First-principles data

When a (0 0 1)-oriented tetragonal Bi2 Mg1 O6 surface [P4_2/mnm] (9.8-Å-thick slab) is calculated with PET-OMat-S (machine-learned potential), the surface energy is 1.49 J/m2.
When a (11-20)-oriented corundum-type divanadium trioxide surface [R-3c] (4.8-Å-thick slab) is calculated with HISS (remark: doubtful: it includes the strain energy of another functional's geometry), the surface energy is 1.82 J/m2.
We ran HISS on a (1 0 0)-oriented γ-tellurium(IV) oxide surface (10.7-Å-thick slab) (remark: doubtful: it includes the strain energy of another functional's geometry) and found that its surface energy is 0.64 J/m2.
When a (1 0 0)-oriented monoclinic Cs1 Na1 S2 Zn1 surface [C2/c] (10.0-Å-thick slab) is calculated with DFT (PBEsol), the surface energy is 0.50 J/m2.
We ran hybrid DFT (HSE06) on a (10-10)-oriented rhombohedral Cu1 Ga4 Ni2 Y1 surface [R-3m] (4.7-Å-thick slab) (remark: doubtful: it includes the strain energy of another functional's geometry) and found that its surface energy is 1.16 J/m2.
When the (010) surface of Ca2Ga3Al [Cm] (4.5 Å film) is calculated with DFT (PBEsol), the surface energy is 1.00 J/m2.
We ran hybrid DFT (HSE06) on a (11-20)-oriented rhombohedral C1 Si7 Sn2 surface [R3m] (3.8-Å-thick slab) (remark: doubtful: it includes the strain energy of another functional's geometry) and found that its surface energy is 1.05 J/m2.
When a (0 0 1)-oriented tetragonal Ba2 O4 Sc1 surface [I4/mmm] (19.8-Å-thick slab) is calculated with DFT (LDA) (remark: doubtful: it includes the strain energy of another functional's geometry), the surface energy is 0.63 J/m2.
We ran DFT (PBEsol) on the (010) surface of Zr2Mo3Si4 [P21/c] (10.1 Å film) and found that its surface energy is 2.52 J/m2.
We ran hybrid DFT (HSE06) on a (1 0 0)-oriented monoclinic Cd1 Cl4 K2 surface [C2/m] (22.9-Å-thick slab) and found that its surface energy is 0.20 J/m2.
We ran DFT (PBEsol) on a (11-20)-oriented rhombohedral Bi1 K1 S1 Te1 surface [R3m] (6.4-Å-thick slab) and found that its surface energy is 0.48 J/m2.
We ran SCAN on a (10-10)-oriented wurtzite indium mononitride surface [P6_3mc] (12.3-Å-thick slab) (remark: doubtful: it includes the strain energy of another functional's geometry) and found that its surface energy is 1.44 J/m2.
When the (001) surface of Zr2Ge [P4/nmm] (7.7 Å film) is calculated with hybrid DFT (HSE06) (remark: doubtful: it includes the strain energy of another functional's geometry), the surface energy is 1.85 J/m2.
We ran PET-OMat-S (machine-learned potential) on a (1 0 0)-oriented tetragonal Si2 Ta2 V1 surface [P4/mbm] (12.9-Å-thick slab) and found that its surface energy is 2.52 J/m2.
We ran DFT (PBEsol) on a (1 0 0)-oriented tetragonal Ba1 Cu1 Ga3 surface [I4mm] (8.8-Å-thick slab) and found that its surface energy is 0.90 J/m2.
When a (0 1 0)-oriented monoclinic Au1 Cu1 F6 surface [P2_1/c] (11.0-Å-thick slab) is calculated with HISS (remark: doubtful: it includes the strain energy of another functional's geometry), the surface energy is -0.13 J/m2.
When a (0 0 1)-oriented triclinic O3 V1 Zn1 surface [P-1] (10.0-Å-thick slab) is calculated with vdW-DF-C09 (remark: doubtful: it includes the strain energy of another functional's geometry), the surface energy is 0.67 J/m2.
We ran mBEEF on a (1 0 1)-oriented tetragonal Al1 Y4 Zn1 surface [P4/mmm] (10.1-Å-thick slab) (remark: doubtful: it includes the strain energy of another functional's geometry) and found that its surface energy is 1.27 J/m2.
When the (110) surface of LaYAl2 [P4/mmm] (15.5 Å film) is calculated with r2SCAN+rVV10, the surface energy is 1.15 J/m2.
We ran MS-PBEl on the (100) surface of AgPSe [Pnma] (6.1 Å film) (remark: doubtful: it includes the strain energy of another functional's geometry) and found that its surface energy is 0.07 J/m2.
We ran hybrid DFT (HSE06) on a (0 0 1)-oriented orthorhombic Ca1 Ga2 Ni1 surface [Cmcm] (13.8-Å-thick slab) (remark: doubtful: it includes the strain energy of another functional's geometry) and found that its surface energy is 1.26 J/m2.
When the (010) surface of La2In [Pnma] (8.3 Å film) is calculated with hybrid DFT (HSE06) (remark: doubtful: it includes the strain energy of another functional's geometry), the surface energy is 0.82 J/m2.
We ran HISS on a (0 0 1)-oriented orthorhombic Ga5 Mn1 Sc6 surface [Immm] (6.9-Å-thick slab) (remark: doubtful: it includes the strain energy of another functional's geometry) and found that its surface energy is 1.36 J/m2.
When a (11-20)-oriented trigonal Ag1 Cl6 Cs1 Te1 surface [P312] (10.4-Å-thick slab) is calculated with DFT (r2SCAN) (remark: doubtful: it includes the strain energy of another functional's geometry), the surface energy is 0.18 J/m2.